PBE predicts that Mg3Au2Ga4 in I4/mmm has a crystal density of 7.32 g/cm³, an energy above the lowest-energy combination of other phases of 54 meV/atom, a cohesive energy of 2.62 eV per atom and a density of states at the Fermi energy of 0.33 per eV per atom.